DFT results

r²SCAN+U predicts that Ca4Hg3Fe2O10 (R-3m) has an E_form of -2.04 eV/atom. r²SCAN+U gives MoNa₃F₆ (Fm3̄m) (remark: the magnetic order is undecided) a net magnetization of 0.30 μB per atom.